DFT results

Task: estimate the PET-OMat-S (machine-learned potential) result for W2La2C3 (space group #12).
Answer: formation energy from the elements -0.23 eV atom⁻¹

Q: What does rev-vdW-DF2 give for C6H3F3 (space group C2/c)?
A: The formation energy from the elements is -0.47 eV atom⁻¹.

Task: estimate the MACE-MPA-0 (machine-learned potential) result for VCuRb2Cl6 (space group #164).
Answer: formation energy from the elements -1.51 eV atom⁻¹

Task: estimate the PBEsol result for Ge2BiSbSe6 (space group #8).
Answer: formation energy from the elements -0.23 eV atom⁻¹